r²SCAN-L gives Ra2TlTaO6 in Fm-3m (remark: doubtful) a harmonic mean of the directional hole effective masses of 0.844 mₑ.
N12 gives orthorhombic CuKO in Cmcm, no. 63 a direction-averaged optical dielectric constant of 3.413 and an isotropically averaged refractive index n(λ → ∞) of 1.847.
r²SCAN+D4 gives MgTe in R-3m (-3% uniaxial strain along [11-20]) a ΔE vs. the undeformed cell of 3.654 meV/atom and a uniaxial normal stress (compression negative) of -1.191 GPa.
MACE-MPA-0 (machine-learned potential) gives TaSiP in P4/nmm a compression modulus of 154 GPa.